Nb2Ir2GaBi in I-42d; r2SCAN meta-GGA; in-plane (ab) hole effective mass 0.60 m₀; effective hole mass along the crystallographic c axis 1.2 m₀
cubic cesium lithium thallium fluoride Cs₂LiTlF₆ in No. 225; r2SCAN meta-GGA; 5p orbital population per Cs atom (occupied states) 5.9; barycentre of the filled part of the Cs 5p band referenced to the valence band edge E_v -4.05 eV; 6s orbital population per Tl atom (occupied states) 0.7; barycentre of the filled part of the Tl 6s band referenced to the valence band edge E_v -4.30 eV; 6p orbital population per Tl atom (occupied states) 0.6; barycentre of the filled part of the Tl 6p band referenced to the valence band edge E_v -2.55 eV
BaBiO3 in R-3; r2SCAN meta-GGA; ratio of absorption cross-section to particle volume for a small sphere suspended in water at wavelengths of 400 to 700 nm 3.0 μm²/μm³; ratio of absorption cross-section to particle volume for a small sphere suspended in water at wavelengths of 700 to 1350 nm 9.3 μm²/μm³
breyite (CaSiO₃) in No. 2; r2SCAN meta-GGA; average Ca Bader charge 1.65 e; average Si Bader charge 3.31 e; average O Bader charge -1.65 e
monoclinic ordered Zr₀.₅Ti₀.₅IrBi in No. 6; r2SCAN shifted to the HSE06 gap; RI (λ = 589 nm, ⊥ ab plane) 5.30; refractive index n along [100] at λ = 589 nm 5.36; index of refraction along b at a wavelength of 589 nm 5.37
rhombohedral palladium selenide Pd₃Se₂ in No. 155; r2SCAN meta-GGA; Fermi-level DOS projected onto Pd 4d orbitals (per eV per Pd atom) 0.33; Fermi-level DOS projected onto Se 4p orbitals (per eV per Se atom) 0.33
M-type YbTaO₄; r2SCAN meta-GGA; absolute local spin moment on Yb including SOC 0.87 Bohr magnetons; total spin magnetic moment with spin-orbit coupling 0.92 μB per formula unit
Ti6AlSn in P-6m2; r2SCAN meta-GGA; K_0 124 GPa
rhombohedral ordered Na₀.₅Li₀.₅SnBr₃ in No. 146; r2SCAN+rVV10; in-plane (ab) hole effective mass 0.99 m₀; effective hole mass along the crystallographic c axis 1.5 m₀
rhombohedral intermetallic Sc₄Ir₃Ag in No. 166; r2SCAN meta-GGA; wavelength of the reflectance dip 460 nm; reflectance R(λ_dip) 31 %
monoclinic thallium scandium protactinium selenide Tl₂ScPaSe₄ in No. 10; r2SCAN+rVV10; D(E_F) with spin-orbit interaction 0.53 per eV per atom
cubic cesium calcium cadmium fluoride Cs₄CaCd₃F₁₂ in No. 229; HSE06 hybrid DFT; computed energy band gap 6.0 eV